Computed values

With r2SCAN+rVV10, we obtain for the etch step CH3F(g) → CH3 (on 1 O) + F (on 1 Hf), with the surface's O-Hf formed, and Hf-O parted (CH3F breaking its C-F bond) on bare amorphous HfO2 (1.19 nm² cell) (remark: one patch of a glass that a learned potential made) a Bader charge of the reacting Hf atom at the transition state of 2.65 e, a Bader charge of the reacting O atom at the transition state of -1.30 e, a Bader charge of the reacting C atom at the transition state of 0.17 e and a Bader charge of the reacting F atom at the transition state of -0.69 e.